First-principles data

- amorphous InGaZnO4 (cooled at 3 K/ps), O atom (neighbours Ga at 1.88 Å (which has 4 O), Zn at 2.00 Å (3 O), Zn at 2.10 Å (4 O), In at 2.18 Å (5 O); 2.97 Å from the defect) at an O vacancy (charge +2; the missing O was bonded to 1 In, 1 Ga and 2 Zn; nearest metals Zn at 2.2 Å, In at 2.5 Å, Ga at 2.7 Å, Zn at 3.0 Å and In at 3.5 Å): r2SCAN with a full core hole (remark: such values missed their lab check; a learned potential made the glass; includes a lasting rearrangement of the glass) ΔE_onset (O K-edge XAS, relative to the same atom without the defect) 0.29 eV, O K-edge NEXAFS centroid shift referenced to the same atom without the defect -0.04 eV